Calculated properties

When Ga3AlN2Sb2 in Pmm2 is calculated with PET-OMAD-S (machine-learned potential), the formation energy from the elements is -0.1 eV per atom.